First-principles data

GGA-PBEsol run on SnSi3 in P21/m, #11, on the lattice of GeSi3 (remark: without LO-TO splitting) finished: ω_max(Γ) = 547 1/cm
RPBE run on TaZrN2 in P-6, #174 finished: average DOS within approximately ±0.4 eV of the Fermi level = 0.361 states/eV per atom
GGA-PBE run on Mo3TaS8 in P-6m2, #187, on the lattice of Mo3VS8 (remark: doubtful) finished: average DOS within approximately ±0.4 eV of the Fermi level = 0.173 states/eV per atom
GGA-PBEsol run on GeSi2 in P-3m1 finished: hole conductivity effective mass (directional harmonic mean) = 0.178 m_e